Simulation summary

Task: estimate the r2SCAN meta-GGA result for Ce2WN4 (I4/mmm).
Answer: volume 14 Å³ per atom

Task: estimate the r2SCAN meta-GGA result for tetragonal Sn4ZnPd3Ca2 (P-4m2).
Answer: permittivity at 633 nm (ε1) -8.5 and permittivity at 633 nm (ε2) 9.8